Task: estimate the PBEsol result for ScInN₂ (space group I4₁/amd, #141).
Answer: hole effective mass m_h* harmonically averaged over directions 0.545 m_0

Task: estimate the TASK result for Ga₄PAs₃ (space group P3m1, #156).
Answer: hole effective mass m_h* harmonically averaged over directions 0.194 m_0

Q: What does PBEsol give for YSc₂InN₄ (space group P2/m, #10)?
A: The hole effective mass m_h* harmonically averaged over directions is 0.397 m_0.

Q: What does r2SCAN give for Ge₂Sn₃SiN₈ (space group Pm, #6) (ε_biax = -1.5% in the (100) plane) (remark: doubtful)?
A: The hole effective mass m_h* harmonically averaged over directions is 1.884 m_0.

Task: estimate the PBEsol result for Cs2KInI6 (space group Fm-3m) (+1.2% biaxial strain in the (001) plane) (remark: doubtful).
Answer: hole effective mass m_h* harmonically averaged over directions 1.137 m_0

Q: What does rev-vdW-DF2 give for Ge2SSe (space group Pmn21)?
A: The hole effective mass m_h* harmonically averaged over directions is 0.312 m_0, the G_H is 20.07 GPa, the E_VRH is 48.92 GPa and the Voigt-Reuss-Hill Poisson ratio ν_VRH is 0.218.

Q: What does r2SCAN give for SrBaTi₂O₆ (space group P4/mmm, #123) (remark: doubtful)?
A: The hole effective mass m_h* harmonically averaged over directions is 1.178 m_0.

Task: estimate the LDA result for Ga2AlN3 (space group P3m1) (+2.4% uniaxial strain along [11-20]).
Answer: hole effective mass m_h* harmonically averaged over directions 0.630 m_0, total energy per atom referenced to zero strain 5.866 meV per atom and applied uniaxial stress (σ > 0 for tension) 7.174 GPa